Simulation summary

| Crystal | Space group | Method | Remark | Result |
|---|---|---|---|---|
| orthorhombic RuLaC2 | Amm2, no. 38 | vdW-DF | - | N(E) within ~0.2 eV of EF 0.428 states/eV per atom; mean Fermi velocity ⟨vF⟩ 3.636 10⁵ m/s |
| cubic InCoMn2 | F-43m, no. 216 | DFT-LDA | doubtful | N(E) within ~0.2 eV of EF 0.498 states/eV per atom; mean Fermi velocity ⟨vF⟩ 1.670 10⁵ m/s; spin polarization near the Fermi level 38.36 %; max. atomic spin moment ms 2.827 μB |